{"compound": "a-InGaZnO4 (cooling rate 270 K/ps)", "system": "Ga atom (neighbours O at 1.86, 1.86, 1.87, 2.16 and 2.18 Å; nearest metal In at 3.02 Å), defect-free, melt-quenched sample 5", "method": "r2SCAN ΔSCF", "remark": "not checked against measurements; a learned potential made the glass", "Ga 2p core-level binding energy shift relative to the Ga average in the defect-free film [eV]": 0.30}